When initially bare monoclinic WO3(001), after adsorbing 1.8 HF per nm² (1.08 nm² cell) is calculated with r2SCAN+rVV10 (remark: from a provisional projection), the average ICOHP of the F-W bonds for added F coordinated to 1 W is -6.33 eV and the ICOBI-derived mean bond order of F–W bonds formed by added F having 1 W in the first coordination shell is 0.72.